## tetragonal AlSc$_2$Y [P4/mmm, no. 123]
PBEsol results
density of states within about 0.4 eV of the Fermi energy: 1.185 states/eV per atom